Simulation summary

According to r2SCAN, AlMgZr8 (space group P4/m, tetragonal) has a formation energy of -0.09 eV/atom. According to r2SCAN, SrCaCdS3 (space group C2/c) has a bulk modulus of 62 GPa.